{"formula": "CuScO2", "sg": "P4/mmm", "xc": "PBE+D3(BJ)", "density [g/cm³]": 5.601, "mean distance to the nearest neighbour [Å]": 2.036, "lattice constant a [Å]": 3.841, "lattice constant c [Å]": 2.824, "mean distance from the Sc site to its 4 nearest neighbours [Å]": 2.384}
{"formula": "trigonal Nb2SSe2Te", "sg": "P3m1", "case": "ordering with P3m1 symmetry, 27% of pairs unlike", "xc": "MACE-MPA-0 (machine-learned potential)", "remark": "doubtful: it includes the strain energy of another functional's geometry", "formation energy [eV per atom]": -0.78}
{"formula": "HfZr2Ti3N6", "sg": "P3m1", "xc": "SevenNet-0 (machine-learned potential)", "lowest optical phonon at the zone centre (negative if imaginary) [cm⁻¹]": 76.59}
{"formula": "wurtzite MgO", "sg": "P63mc", "observed": "MgO (periclase, Fm-3m): density 3.6 g/cm³ (298 K)", "xc": "PBE", "density [g/cm³]": 2.756, "mean distance to the nearest neighbour [Å]": 1.990, "lattice constant a [Å]": 3.312, "lattice constant c [Å]": 5.113, "mean distance from the Mg site to its 4 nearest neighbours [Å]": 1.994}
{"formula": "monoclinic yttrium scandium indium nitride YScInN3", "sg": "C2/m", "case": "ordering with C2/m symmetry, 57% of pairs unlike", "xc": "PET-OMAD-S (machine-learned potential)", "energy relative to the C2/m order with 71% unlike pairs [meV/atom]": -12.45}
{"formula": "trigonal B3NPAs", "sg": "P3m1", "xc": "PBEsol", "elastic Debye temperature [K]": 783.0}
{"formula": "monoclinic sodium cadmium tin selenide Na2CdSnSe4", "sg": "C2/m", "xc": "HSE06", "calculated band gap [eV]": 0.86}
{"formula": "PtNi3GeSi3", "sg": "Pm", "case": "+3% uniaxial strain along [100], other dimensions held", "xc": "PBEsol", "mean distance to the nearest neighbour [Å]": 2.339, "shortest distance from Ni to its first shell of neighbours [Å]": 2.258, "longest distance from Ni to its first shell of neighbours [Å]": 2.851}